Computed values

| Compound | Space group | Case | Functional | Remark | Result |
|---|---|---|---|---|---|
| TaNbRu5Co | P4/mmm | Fe substituting for Co, 1 in 4 | HSE | - | density of states within about 0.4 eV of the Fermi level 0.641 states/eV per atom; spin polarisation near the Fermi level 2.19 %; largest spin moment on one atom 3.261 μB |
| Y8AuGe5 | I-4 | As substituting for Ge (site 1 of 2), 1 in 10 | HSE | - | density of states within about 0.4 eV of the Fermi level 0.418 states/eV per atom |
| In3Ag5 | P3m1 | V_Ag× (site 4 of 5), 32-atom cell | HSE | - | density of states within about 0.4 eV of the Fermi level 0.287 states/eV per atom |
| Ga2Ti6C | Fm-3m | - | HSE | - | density of states within about 0.4 eV of the Fermi level 0.661 states/eV per atom; spin polarisation near the Fermi level -17.04 %; largest spin moment on one atom 0.304 μB |
| In9Sn2Bi | P4/mmm | - | r²SCAN+SOC | - | density of states within about 0.4 eV of the Fermi level 0.490 states/eV per atom |
| Ga4Cu3La | P4/mmm | V_Ga×, 32-atom cell | HSE | - | density of states within about 0.4 eV of the Fermi level 0.372 states/eV per atom |
| La5GaAl2 | I4/mcm | Sn substituting for Al, 1 in 8 | GGA-PBEsol | doubtful: the cells may differ in a second way, such as a distortion that only some of them made, so their differences needn't come from the stated change | density of states within about 0.4 eV of the Fermi level 1.021 states/eV per atom |
| ordered Fe4NiIn0.5Ga1.5 | Pm | - | SOGGA11 | - | density of states within about 0.4 eV of the Fermi level 0.651 states/eV per atom; spin polarisation near the Fermi level 5.83 %; largest spin moment on one atom 2.195 μB |
| Zn2Ni4Y2La | C2/m | Gd_La, 1 in 4 | BEEF-vdW | - | density of states within about 0.4 eV of the Fermi level 0.711 states/eV per atom; spin polarisation near the Fermi level -2.10 %; net spin moment of the cell 7.179 μB; largest spin moment on one atom 6.794 μB |
| Ca2Pt3PdGe4 | C222 | Bi substituting for Ge (site 2 of 3), 1 in 12 | GGA-PBEsol | - | density of states within about 0.4 eV of the Fermi level 0.484 states/eV per atom |
| Ti2PdN | R-3m | neutral Ti-on-Pd antisite, 28-atom cell | r²SCAN+SOC | doubtful: the average over energy may be far from the value at the Fermi level itself, and can even change the other way | density of states within about 0.4 eV of the Fermi level 0.649 states/eV per atom |
| Al3Zn | C2/m | Cd_Zn, 1 in 9 | HSE | - | density of states within about 0.4 eV of the Fermi level 0.335 states/eV per atom |
| Al2Ni6Y3 | Im-3m | Zr_Y, 1 in 12 | HSE | - | density of states within about 0.4 eV of the Fermi level 0.432 states/eV per atom |
| C11b AlCr2 | - | Ni_Al, 20% Ni | vdW-DF-cx | - | density of states within about 0.4 eV of the Fermi level 0.900 states/eV per atom |
| Sn2AgAuCo | P3m1 | - | LDA | - | density of states within about 0.4 eV of the Fermi level 0.481 states/eV per atom; largest spin moment on one atom 0.001 μB |
| Pd13Te3 | Fd-3m | In_Pd (next to 10 Pd and 4 Te), 1 in 26 | HSE | - | density of states within about 0.4 eV of the Fermi level 0.417 states/eV per atom |
| ordered Hf0.5Ti1.5CN | R-3m | O_N, 1 in 8 | HISS | - | density of states within about 0.4 eV of the Fermi level 0.253 states/eV per atom |
| PbIr2Y5 | Fmmm | - | r²SCAN | - | density of states within about 0.4 eV of the Fermi level 0.883 states/eV per atom |
| NiAl5 | I4/mcm | neutral Al-on-Ni antisite, 48-atom cell | HSE | - | density of states within about 0.4 eV of the Fermi level 0.240 states/eV per atom |
| Nb7Rh | R-3m | neutral Rh vacancy, 32-atom cell | GGA-PBEsol | - | density of states within about 0.4 eV of the Fermi level 0.976 states/eV per atom |
| Nb5B2P | Fmmm | Bi_P, 1 in 4 | r²SCAN | - | density of states within about 0.4 eV of the Fermi level 0.282 states/eV per atom |
| Y2La2O | P4/mmm | Gd_Y (14-fold site), 1 in 12 | GGA-PBEsol | - | density of states within about 0.4 eV of the Fermi level 1.002 states/eV per atom; spin polarisation near the Fermi level -2.21 %; net spin moment of the cell 7.141 μB; largest spin moment on one atom 6.934 μB |
| Ni2PdS4 | I41/amd | Co_Ni, 1 in 8 | GGA-PBEsol | - | density of states within about 0.4 eV of the Fermi level 0.507 states/eV per atom |
| Zr2HfSc | Pnma | Ta_Zr (site 2 of 2), 1 in 16 | r²SCAN | - | density of states within about 0.4 eV of the Fermi level 0.908 states/eV per atom |